First-principles data

According to r2SCAN+D3(BJ), GaAl₂P₃ in I4̄m2 (-0.8% uniaxial strain parallel to [001]) has a hole mass (harmonic mean over directions) of 0.403 m_e, an energy relative to the unstrained cell of 0.402 meV/atom and a uniaxial stress, positive in tension of -0.758 GPa.

At the DFT (PBEsol) level, InAlP₂ in P3m1 (-3% (0001) biaxial strain) shows a hole mass (harmonic mean over directions) of 0.295 m_e, a shear modulus (Hill average) of 36.93 GPa, a Young's modulus (Hill average) of 97.44 GPa, an elastic constant C11 of 144.3 GPa and an elastic constant C12 of 68.34 GPa.